Simulation summary

DFT (r2SCAN) gives an O atom (bonded to 1 In and 2 Ga; to 2 In and 2 Ga without the defect; 3.65 Å from the defect) at interstitial H (charge -1; as a hydroxyl; nearest metals Ga at 2.6 Å, Zn at 2.6 Å, Ga at 2.7 Å, Zn at 2.7 Å and In at 3.0 Å) in amorphous InGaZnO4 (cooled at 270 K/ps) (remark: such values missed their lab check; a learned potential made the glass; it may ionize in a larger cell; metals trap two of the electrons, and in HSE06 such forms are almost never as stable as charge +1; includes a lasting rearrangement of the glass) a ¹⁷O NMR quadrupolar coupling parameter C_Q of 5.72 MHz and a quadrupolar asymmetry parameter η_Q of 0.76.